DFT results

r2SCAN+rVV10 gives SiMe3Cl adsorbed on bare Au(111) (coverage 0.86 per nm², intact) (remark: the real surface's reconstruction is left out) an E_def,surf of 0.00 eV, an E_def(adsorbate) of 0.01 eV, an interaction energy of adsorbate and substrate frozen in their adsorbed geometries of -0.60 eV and an Ec^nl contribution to E_ads of -0.41 eV.
LDA gives Ca-substituted polar orthorhombic Hf0.5Zr0.5O2 with Ca on 3.12% of cation sites, having compensating vacancies on 1.56% and uncompensated vacancies on 1.56% of its O sites (0 GPa, Zr16Hf15CaO62 quasirandom supercell, single configuration, single domain, 1-axis on the long axis, 3-axis on the polarization vector as defined from cubic fluorite) (remark: not checked against measurements) a stiffness coefficient C44 of 83 GPa, a stiffness coefficient C55 of 86 GPa and a stiffness coefficient C66 of 121 GPa.